Simulation summary

tetragonal mercury indium aluminum telluride HgInAlTe4 (I-4, #82) by r²SCAN+rVV10 shifted to the HSE06 gap → theoretical absorption onset energy minus bandgap 0.05 eV, direct optical absorption onset E_onset at 10 μm⁻¹ 2.48 eV, absorption coefficient at 589 nm from direct transitions 2.8 per μm, ideal PCE at 0.5 μm absorber thickness (direct transitions only) 25.0 %
monoclinic rubidium lanthanum neodymium oxide Rb3La2NdO6 (C2/m, #12) by r2SCAN (remark: 4f levels left out) → E_hull 0.0 meV/atom, density 5.51 g/cm^3
Ba2MgAg4In3 (P-4m2) by r2SCAN → resistivity–mean free path product along the worst axis 21.7 ×10⁻¹⁶ Ω m²
monoclinic La3Pt2Au4 intermetallic (C2/m, #12) by r2SCAN → electronic density of states N(EF) with SO coupling 0.54 per eV per atom
Tb2SiO4Se (Pbcm) by r2SCAN → dNN(Si–O) 1.63 angstrom, dNN(Tb–O) 2.36 angstrom, dNN(Tb–Se) 2.89 angstrom
monoclinic copper selenate (C2/c, #15) by r²SCAN+U → E_hull 13 meV/atom, density 4.02 g/cm^3
tetragonal Ba2Pt4ZnIn3 intermetallic (P-4m2, #115) by r2SCAN → volume-specific absorption cross-section σ_abs/V of a small sphere in H₂O (400–700 nm) 25 μm²/μm³, volume-specific absorption cross-section σ_abs/V of a small sphere in H₂O (700–1350 nm) 5.6 μm²/μm³
monoclinic K2RhH2F8 (P21/c, #14) by r2SCAN → electron effective mass along a 12 m_0
Pd15P2 (R-3) by r2SCAN → G-modulus 28.8 GPa, elastic modulus (E) 81.5 GPa, Poisson coefficient 0.42, density 10.8 g/cm^3, B 162 GPa, universal anisotropy index (5G_V/GR + KV/KR − 6) 3.5
orthorhombic Ce2(CN2)NCl (Cmmm, #65) by r2SCAN → effective mass of holes in the b direction 24 m_0, c-axis hole effective mass 31 m_0
hexagonal barium platinum antimonide BaPtSb (P-6m2, #187) by r²SCAN+rVV10 → G-modulus 25.2 GPa, elastic modulus (E) 67.3 GPa, Poisson coefficient 0.33, density 8.57 g/cm^3, B 61.9 GPa, universal anisotropy index (5G_V/GR + KV/KR − 6) 0.52
orthorhombic titanium niobium oxide Ti5Nb2O14 (Cmmm, #65) by r²SCAN+U → volume 10.9 Å³ per atom
monoclinic Mg3Ag4Ga2 intermetallic (C2/m, #12) by r2SCAN → imaginary part of the interband dielectric function at 3 eV 8.9, imaginary part of the interband dielectric function at 5 eV 2.4
monoclinic strontium tin vanadium oxide Sr2SnVO6 (P21/c, #14) by r²SCAN+U → effective mass of electrons 3.60 m_0
tetragonal Nb2VZn intermetallic (P4/mmm, #123) by r2SCAN → density of states at the Fermi energy 0.85 per eV per atom
YSeS (Immm) by r2SCAN → average Bader charge of Y 2.00 e, average Bader charge of Se -0.68 e, average Bader charge of S -1.32 e
rhombohedral Sc2FeAl3 intermetallic (R-3m, #166) by r2SCAN → site-projected magnetic moment of Sc 0.11 μB, site-projected magnetic moment of Fe 2.63 μB
monoclinic calcium magnesium bromide Ca5MgBr12 (C2/m, #12) by r²SCAN with spin–orbit coupling → energy separation of the spin-split valence bands 0.00 meV, valence-band spin-splitting coefficient α 0.00 eV Å, spin-splitting energy ΔE (CB) 0.00 meV, linear spin-splitting coefficient of the conduction band 0.00 eV Å
orthorhombic yttrium germanide YGe2 (Cmmm, #65) by r2SCAN → volume-specific absorption cross-section σ_abs/V of a small sphere in H₂O (400–700 nm) 15 μm²/μm³, volume-specific absorption cross-section σ_abs/V of a small sphere in H₂O (700–1350 nm) 4.3 μm²/μm³
orthorhombic V2CoNi6 intermetallic (Fmmm, #69) by r2SCAN → density of states at the Fermi energy 0.75 per eV per atom
rhombohedral La6RuIrPt2 intermetallic (R3, #146) by r2SCAN → ħω_p (intraband, unscreened) 2.14 eV, lowest plasmon frequency 10.93 eV, solar absorptance αs (opaque) 47 %, daylight transmission at 10 nm thickness 28 %, hyperbolic bandwidth 0.00 eV, mean interband ε″ (800–2500 nm) 33
trigonal CaAu2Zn2In intermetallic (P-3m1, #164) by r2SCAN → hyperbolic bandwidth 0.00 eV, mean interband ε″ (800–2500 nm) 32
monoclinic Ta2Nb4C3S3 (C2/c, #15) by r2SCAN → plasma frequency 4.22 eV, root-mean-square Fermi velocity 4.52 ×10⁵ m/s, ρ0λ product 13.5 ×10⁻¹⁶ Ω m², lowest plasma frequency ωp 2.25 eV, ωp,max 4.97 eV, ρλ product along the best axis 9.98 ×10⁻¹⁶ Ω m²
rhombohedral Sr2Cu15Zn2 intermetallic (R-3m, #166) by r2SCAN → ħω_p (intraband, unscreened) 4.82 eV, minimum Drude plasma frequency over polarization directions 4.47 eV, lowest plasmon frequency 10.00 eV, Q_LSP (−ε′/ε″) at 633 nm 1.3, solar absorptance αs (opaque) 24 %, daylight transmission at 10 nm thickness 36 %